Calculated properties

DFT (r2SCAN) run on ordered Mg₀.₂₅Zn₀.₇₅Se (P4̄3m, #215), B_Mg, ordered phase of the alloy finished: closest boron–selenium distance, charge state +1 = 2.13 Å, displacement of B from the lattice site in charge state +1 = 0.02 Å